compound, space group, case, theory, remark, result
Ti3WZn2, #123, "gallium atom occupying a zinc lattice site, site fraction 1/8", DFT (r2SCAN), -, density of electronic states g(E) within roughly 0.4 eV on either side of the Fermi level 0.781 states/eV per atom
Ba3ScBi2O9, #164, -, DFT-PBEsol, -, density of electronic states g(E) within roughly 0.4 eV on either side of the Fermi level 0.105 states/eV per atom
HfTaAg, #129, "molybdenum atom occupying a tantalum lattice site, site fraction 1/8", hybrid DFT (HSE06), -, density of electronic states g(E) within roughly 0.4 eV on either side of the Fermi level 0.643 states/eV per atom
MgFeBi2O6, #146, "calcium atom occupying a magnesium lattice site, site fraction 1/4", DFT-PBEsol, -, density of electronic states g(E) within roughly 0.4 eV on either side of the Fermi level 0.246 states/eV per atom; spin polarisation near the Fermi level -55.44 %; total spin moment m_s of the cell 14 μB; maximum local spin moment 2.879 μB
Ca2Mg6Y, #191, -, DFT (LDA), -, density of electronic states g(E) within roughly 0.4 eV on either side of the Fermi level 0.783 states/eV per atom
Ta4V3Rh, #123, "molybdenum atom occupying a vanadium lattice site (site 3 of 3), site fraction 1/12", r2SCAN+rVV10, -, density of electronic states g(E) within roughly 0.4 eV on either side of the Fermi level 1.005 states/eV per atom
Mg3Rh2PdIn3, #189, "copper atom occupying a rhodium lattice site, site fraction 1/6", r2SCAN+rVV10, -, density of electronic states g(E) within roughly 0.4 eV on either side of the Fermi level 0.405 states/eV per atom
iridium, -, -, hybrid DFT (HSE06), -, density of electronic states g(E) within roughly 0.4 eV on either side of the Fermi level 0.709 states/eV per atom
Fe13Co3, #123, "neutral cobalt-site vacancy (site 1 of 3), 32 atoms/cell", r2SCAN+rVV10, -, density of electronic states g(E) within roughly 0.4 eV on either side of the Fermi level 0.604 states/eV per atom; spin polarisation near the Fermi level -53.49 %; total spin moment m_s of the cell 78.18 μB; maximum local spin moment 2.923 μB
Ta3GaC2, P63/mmc, "neutral C vacancy, 48-atom cell", DFT (r2SCAN), -, density of electronic states g(E) within roughly 0.4 eV on either side of the Fermi level 0.266 states/eV per atom
L21 FeCo2Ge, -, -, DFT-PBEsol, -, density of electronic states g(E) within roughly 0.4 eV on either side of the Fermi level 1.117 states/eV per atom; maximum local spin moment 2.758 μB
Mn6Sn2CN, C2/m, -, hybrid DFT (HSE06), doubtful: it relaxed to a cell whose proportions differ from the given one's by over 8%, density of electronic states g(E) within roughly 0.4 eV on either side of the Fermi level 0.217 states/eV per atom; spin polarisation near the Fermi level 19.12 %; maximum local spin moment 4.159 μB; mixing energy relative to Mn3SnN and Mn3SnC in the Cmcm structure -2.200 meV/atom
Si3C4, #44, -, rev-vdW-DF2, -, density of electronic states g(E) within roughly 0.4 eV on either side of the Fermi level 0.109 states/eV per atom
InAlAsSb, Pmmn, "neutral In-on-As antisite, 32-atom cell", HSE12s, -, density of electronic states g(E) within roughly 0.4 eV on either side of the Fermi level 0.326 states/eV per atom
NbNiSi, #74, "neutral nickel-site vacancy, 36 atoms/cell", hybrid DFT (HSE06), -, density of electronic states g(E) within roughly 0.4 eV on either side of the Fermi level 0.463 states/eV per atom
Y3Au3Ag3In2Ga, #44, -, SOGGA, -, density of electronic states g(E) within roughly 0.4 eV on either side of the Fermi level 0.358 states/eV per atom; mixing energy relative to YAuAgIn and YAuAgGa in the F-43m structure 0.207 meV/atom